Calculated properties

With PBE0-D3(BJ), we obtain for gaseous Co(acac)(cod) (acac: acetylacetonato, cod: 1,5-cyclooctadiene) (remark: a ground state's spin is unsure) a singlet energy relative to the triplet of 16.1 kJ/mol.

With DFT (r2SCAN), we obtain for lanthanum–titanium co-doped tetragonal ZrO2 (P42/nmc), on 12.5% and 6.25% of cation sites respectively, with 3.12% of O sites vacant as compensation (stress-free, Zr26La4Ti2O62 SQS supercell, one configuration) (remark: not checked against measurements; the tetragonal cell is distorted, and is tetragonal only on average) a short lattice constant of the pseudocubic cell of 5.160 Å, a pseudocubic lattice parameter bpc, with apc ≤ bpc ≤ cpc of 5.202 Å and a longest pseudocubic lattice constant of 5.205 Å.

With r2SCAN with HSE06 band edges, we obtain for Pt on a lattice site in diamond (carbon) (dopant-favourable growth limit, (Δμ_Pt, Δμ_C) = (0, 0.12) eV with respect to the elements) (remark: not converged with the cell's size; not checked against measurements) a formation energy (charge +1, Fermi level at VBM) of 10.50 eV, a formation energy (charge 0, Fermi level at VBM) of 13.14 eV, a formation energy (charge -1, Fermi level at VBM) of 16.91 eV, a formation energy (charge -2, Fermi level at VBM) of 22.25 eV and a formation energy with the Fermi level at midgap of 13.14 eV.

With B2GP-PLYP-D3(BJ)//ωB97X-D3(BJ), we obtain for the gas-phase ion-pair formation e⁻ + RhCp(C2H4)2 → RhCp(C2H4)⁻ + C2H4⁺ + e⁻ (remark: not checked against measurements) a thermochemical threshold Eth(0 K) of 11.20 eV.

With DD-PBE0 on HSE06 geometries, we obtain for a vacancy of Zn in wurtzite ZnO (P63mc) (charge +1, spin 3/2, about C3v symmetry) a summed spin population Σρ(O) of 2.93 electrons and a summed spin population Σρ(Zn) of 0.07 electrons.

Calculations on the gas-phase dissociation Hf(SiMe3)Cl3⁺ → HfCl3⁺ + SiMe3 with ωB97M-V//ωB97X-D3(BJ) (remark: not checked against measurements) yield a reaction energy for dissociation at 0 K of 2.55 eV.

With ωB97X-D3(BJ), we obtain for gaseous Ti(OEt)3⁻ (singlet, anion of: triethoxotitanium) a ZPE correction of 5.677 eV.

Calculations on an O atom (bonded to 1 Si at 1.61 Å and 1 Ti at 1.88 Å with an angle of 140°; bonded to the added Ti; 0.2 Å into the amorphous SiO2 from the interface) at Ti on Hf's site (charge -1; spin moment 1 μB; at the interface) in a stack of a-HfO2/a-SiO2 stack with PBEsol ΔSCF on HSE06 geometries (remark: atoms' shifts narrowly missed their lab check; one small model of the interface; includes a wider rearrangement of the stack; includes this model's interface dipole) yield an initial-state part of ΔEB(O 1s) w.r.t. the mean EB of interior sites in amorphous HfO2 with the defect absent of 0.00 eV and a final-state term in ΔEB(O 1s), taking the interior mean of the defect-free amorphous HfO2 as zero of 0.51 eV.